the CuSnBiTe3 (100) surface in P2_1/m (9.0 Å film) was studied in GGA-PBEsol, where its specific surface energy equals 0.31 J m-2.
Within HSE, the (110) surface of ZrRhZnIn in F-43m (4.6 Å film) (remark: doubtful: it includes the strain energy of another functional's geometry) is found to have a specific surface energy of 1.40 J m-2.
Within HSE, the (100) surface of Ta8Zn in I4/mmm (9.6 Å film) (remark: doubtful: it includes the strain energy of another functional's geometry) is found to have a specific surface energy of 2.96 J m-2.
the CaY2Pd (110) surface in P4/mmm (10.0 Å film) was studied in r²SCAN, where its specific surface energy equals 0.79 J m-2.
The (10-10) surface of MgCd2Zn3S6 in P31m (17.6 Å film) was studied in AM05 (remark: doubtful: it includes the strain energy of another functional's geometry), where its specific surface energy equals 0.36 J m-2.
Within r²SCAN+D3(BJ), the Rh2B (010) surface in Pnma (5.7 Å film) is found to have a specific surface energy of 2.47 J m-2.
Within HSE, the (010) surface of BiAlTe3 in P21/m (12.4 Å film) is found to have a specific surface energy of 0.15 J m-2.
Within GGA-PBEsol, the Pd2AgSb (110) surface in Fm-3m (4.6 Å film) is found to have a specific surface energy of 0.91 J m-2.
Within optB86b-vdW, the Pb3SSeTe (100) surface in C2/m (19.5 Å film) (remark: doubtful: it includes the strain energy of another functional's geometry) is found to have a specific surface energy of 0.54 J m-2.
Within GGA-PBEsol, the Lu5Ir2 (001) surface in C2/c (3.5 Å film) is found to have a specific surface energy of 1.33 J m-2.
Within HISS, the TiCu2 (100) surface in Cmcm (11.8 Å film) (remark: doubtful: it includes the strain energy of another functional's geometry) is found to have a specific surface energy of 2.39 J m-2.
the ordered AlP0.5As0.5 (11-20) surface in R-3m (3.6 Å film) was studied in PET-OMAD-S (machine-learned potential), where its specific surface energy equals 0.63 J m-2.